First-principles data

Compound	Symmetry	Theory	Formation enthalpy [eV/atom]
CdHfO3	R32	DFT-r2SCAN	-2.7
ScPdP	Pnma	DFT-r2SCAN	-1.3
Ca3Ni5O12	R3	DFT-r2SCAN	-1.6
LaRuSi2	P21/m	DFT-r2SCAN	-0.9